Calculated properties

| Formula | Symmetry | Case | Theory | Remark | Result |
|---|---|---|---|---|---|
| (001) AgRu(SO4)2 surface | C2/m, No. 12 | outermost layer a half layer of Ag, subsurface O, from the bulk band edges | HSE06 hybrid DFT | - | conduction band minimum below the vacuum level 3.62 eV |
| Ag2ZnSiS4 | Pmn21, No. 31 | Al incorporated on the Zn sublattice | HSE06 hybrid DFT | - | E(+1/0) - E_VBM 2.50 eV; donor ionization energy (+1/0) 0.04 eV |
| monoclinic hafnium oxide | - | W incorporated on the Hf sublattice neighboring Sr incorporated on the Hf sublattice | HSE06 hybrid DFT | the host may rearrange around Sr_Hf–W_Hf(+2); shallow levels aren't counted | highest stable charge state 2 e |
| BaPt2S3 | P41212, No. 92 | S self-interstitial, under the most favorable growth conditions for the defect | r2SCAN with HSE06 band edges | further charges may be stable | formation energy at the VBM for charge state 0 1.25 eV; formation energy at the VBM for charge state -1 3.56 eV; formation energy at the VBM for charge state -2 5.48 eV |